PdBe5 (F-43m); DFT-r2SCAN; rms Fermi velocity: 4.90 10⁵ m/s
MnPdAs (No. 189); DFT-r2SCAN; rms Fermi velocity: 5.00 10⁵ m/s; ω_p↑² − ω_p↓² (↑ majority spin, ↓ minority spin): 8.7 eV²
CaPaPt₂P₂ (No. 164); DFT-r2SCAN; rms Fermi velocity: 2.45 10⁵ m/s
YFeIr (No. 74); DFT-r2SCAN; rms Fermi velocity: 4.26 10⁵ m/s; ω_p↑² − ω_p↓² (↑ majority spin, ↓ minority spin): 1.3 eV²
VNi₂Ir (No. 59); DFT-r2SCAN; rms Fermi velocity: 2.12 10⁵ m/s; plasma energy ratio max(ħω_p)/min(ħω_p): 1.70
ScNi4Be8 (I4/mmm); DFT-r2SCAN; rms Fermi velocity: 5.00 10⁵ m/s; plasma energy ratio max(ħω_p)/min(ħω_p): 1.22
MgAu₂Ga (No. 194); DFT-r2SCAN; rms Fermi velocity: 11.69 10⁵ m/s
Mn₃Pd₃Ge₂As (No. 189); DFT-r2SCAN; rms Fermi velocity: 4.18 10⁵ m/s; ω_p↑² − ω_p↓² (↑ majority spin, ↓ minority spin): 9.1 eV²
Ti₄O₅ (No. 87); DFT-r2SCAN; rms Fermi velocity: 4.70 10⁵ m/s
Nb₃Se₄ (No. 176); DFT-r2SCAN; rms Fermi velocity: 2.16 10⁵ m/s; plasma energy ratio max(ħω_p)/min(ħω_p): 5.18
Pt3AuB (P-62m); DFT-r2SCAN; rms Fermi velocity: 6.51 10⁵ m/s
BaPdP (P213); DFT-r2SCAN; rms Fermi velocity: 2.73 10⁵ m/s